HSE run on Ti4PdHg (P4/mmm) finished: density of electronic states g(E) within roughly 0.2 eV on either side of the Fermi level = 0.489 states/eV per atom
MS2 run on NiLi (Pm-3m) finished: density of electronic states g(E) within roughly 0.2 eV on either side of the Fermi level = 0.604 states/eV per atom, mean Fermi speed = 5.409 10⁵ m/s